First-principles data

intact Si-O bond near the SiO$_{2}$/4H-SiC interface on the (11-20) face, 0.2 Å into the 4H-SiC from interface 1, total charge 0, reaction: Si-O + H2 → Si-H + H-O
functional: HSE06 + transition-state theory with a kT/h prefactor
remark: one path at one site in one model; not checked against measurements
log₁₀ of the forward reaction rate (s⁻¹) including zero-point energy at 125 °C: -29.3
log₁₀ of the forward reaction rate (s⁻¹) including zero-point energy at 400 °C: -11.8
log10 k_−1 (k_−1 in s⁻¹, reverse step, ZPE-corrected) at 125 °C: -5.6
log10 k_−1 (k_−1 in s⁻¹, reverse step, ZPE-corrected) at 400 °C: 2.2